formula  space group  case  theory  unrelaxed formation energy [eV]  change of net moment [μB]
ZnIn$_{2}$Se$_{4}$  I$\bar{4}$  neutral vacant Zn site (Va$_{\mathrm{Zn}}$), Zn-rich chemical potentials  r2SCAN+rVV10  3.81  2